Calculations on the $\mathrm{O_{i}}$-$\mathrm{W_{In}}$ associate in monoclinic indium gallium zinc oxide [P2/m, monoclinic] (cations ordered, In site, first shell of 6 O with mean distance 2.19 Å, m$_{tot}$ = 1 μB at q = +2 and 0 μB at q = +1, metastable (not lowest-energy) state at q = +1) with HISS (remark: one charge is never the lowest (negative U); from an extrapolated curve; such barriers missed their lab check, and real ones can be far lower) yield a classical hole capture barrier at charge +1 from the configuration coordinate diagram of 0.00 eV.